monoclinic Ca$_{3}$NbO$_{8}$V (Cm, no. 8) | LDA+U (remark: doubtful: it includes the strain energy of another functional's geometry) | ΔH$_{mix}$ relative to Ca$_{3}$V$_{2}$O$_{8}$ (C2/m) and Ca$_{3}$Nb$_{2}$O$_{8}$ (C2/m) 12.54 meV per atom